First-principles data

LDA predicts that CIN [R3m] (under 1 GPa pressure) has a volume of 21.1 Å³ per atom.
SCAN0 gives ordered Cs₂Rb₀.₅K₀.₅Sb [P6̄m2] a calculated smallest direct gap of 1.505 eV.
LDA gives CdP₂ (cadmium diphosphide) [R3m] a density of states within about 0.2 eV of the Fermi level of 0.099 states/eV per atom.
MGGAC predicts that CaTiSeO6 [P-31c] has a calculated band gap of 2.94 eV.
HSE06 gives Fe3As2O8 [P-1] a longest distance from As to its first shell of neighbours of 1.701 Å.
PBEsol+DMFT gives Sr₂RuFeO₆ [C2/m] (under uniaxial strain of +0.5% in the [100] direction) a largest lasting moment of a d shell in the paramagnet of 4.600 μB and a largest instantaneous moment of a d shell of 4.639 μB.
r2SCAN gives Sn5C [Fmmm] an energy of formation of 0.72 eV per atom.
r2SCAN predicts that GaAl₄N₂As₃ [I4̄m2] has an energy of formation of -0.62 eV per atom.
SevenNet-0 (machine-learned potential) predicts that Ti₅In₃ [P6₃/mcm] has an energy of formation of -0.11 eV per atom.
r2SCAN-L gives Ta2PdNi3Al2 [P3m1] (on the lattice of Zr2PdNi3Al2) a calculated band gap of 0.00 eV.
HSEsol+SOC predicts that CaOF [C2/m] has a bulk modulus of 97 GPa.
QSGW gives Al₂SeSCl₂ [Pm] (under uniaxial strain of -2.4% in the [010] direction) an onset of strong absorption (10 per μm) of 6.857 eV, a reflectance at 589 nm of 9.545 %, a refractive index at 589 nm of 1.894, an extinction coefficient at 589 nm of 0.000, a refractive index at 193 nm of 2.418 and an extinction coefficient at 193 nm of 0.015.